Simulation summary

crystal & symmetry & case & functional & remark & result \\
\hline
Pd9AgZn2 & P4/mmm, #123 & - & r²SCAN & - & density of states within about 0.4 eV of the Fermi energy 0.820 states/eV per atom \\
TiMo2Se6 & P3m1, #156 & Sb_Se defect (site 6 of 6), 1 in every 24 substituted & mBEEF & - & density of states within about 0.4 eV of the Fermi energy 0.321 states/eV per atom \\
VCo3Si5 & I-4m2 & neutral O interstitial, 36-atom cell & GGA-PBEsol & - & density of states within about 0.4 eV of the Fermi energy 0.325 states/eV per atom \\
Ca2Pt4AgGa3 & P-4m2, #115 & neutral Vac_Ga defect (8-fold site), simulation box of 30 atoms & optB88-vdW & - & density of states within about 0.4 eV of the Fermi energy 0.336 states/eV per atom \\
TiWCo3Al3 & P-4m2 & Cr substituting for W, 1 in 4 & HSE & - & density of states within about 0.4 eV of the Fermi energy 0.300 states/eV per atom; DOS spin polarization near EF -15.36 %; net μ_spin per cell 28.5 μ_B; maximum local spin moment 3.239 μ_B \\
PtNi2Si3 & R3m & Bi substituting for Si (site 1 of 3), 1 in 12 & HISS & - & density of states within about 0.4 eV of the Fermi energy 0.278 states/eV per atom \\
Au5In8Sb2 & Cm & neutral In vacancy (site 3 of 8), 45-atom cell & GGA-PBEsol & doubtful & density of states within about 0.4 eV of the Fermi energy 0.347 states/eV per atom \\
face-centered cubic gold & - & Na_Au defect, 1 in every 27 substituted & rev-vdW-DF2 & doubtful & density of states within about 0.4 eV of the Fermi energy 0.288 states/eV per atom \\
TaMnCo2 & Fm-3m, #225 & Mo_Mn defect, 1 in every 8 substituted & DFT-LDA & - & density of states within about 0.4 eV of the Fermi energy 1.104 states/eV per atom; DOS spin polarization near EF -9.53 %; net μ_spin per cell 42.86 μ_B; maximum local spin moment 3.244 μ_B \\
PtCoO2 & R-3m, #166 & F_O defect, 1 in every 14 substituted & r²SCAN & - & density of states within about 0.4 eV of the Fermi energy 0.337 states/eV per atom \\
Zr2Pd2Cu2GaAl & P-4m2 & In substituting for Pd, 25% In & TM & - & density of states within about 0.4 eV of the Fermi energy 0.336 states/eV per atom \\
V3Cr5 & Cmmm, #65 & - & N12 & - & density of states within about 0.4 eV of the Fermi energy 0.822 states/eV per atom \\